amorphous InGaZnO4 generated with a cooling rate of 270 K/ps, O atom (bonded to 3 In and 1 Zn; 3.37 Å from the defect) at an O vacancy holding two H (charge 0; as two H on metals; the missing O was bonded to 2 In and 2 Zn; nearest metals Zn at 1.8 Å, Zn at 2.0 Å, In at 2.2 Å, Ga at 3.4 Å and Ga at 3.5 Å) by r²SCAN (remark: such values missed their lab check; a learned potential made the glass; includes a lasting rearrangement of the glass) => C_Q(¹⁷O) -2.31 MHz, quadrupole asymmetry parameter η 0.62